{"compound": "pristine Ir(111)", "system": "surface Ir atom (bonded to 9 Ir, and to Cl and Ti of the adsorbate; 0.1 Å above the adsorbate-free surface's top heavy atom) beside the adsorbed product of the step TiCl3* → TiCl2* + Cl* (earlier: TiCl4 dissociates at its bond to Cl), coverage 0.98 per nm²", "method": "RPBE ΔSCF on r2SCAN+rVV10 geometries", "remark": "its lab check passed, but had no case like this; the product may have lower forms", "iridium 4f7/2 electron binding energy below the Fermi level after calibration against a single experimental peak [eV]": 60.48, "Ir 4f7/2 CLS relative to the substrate component [eV]": -0.32}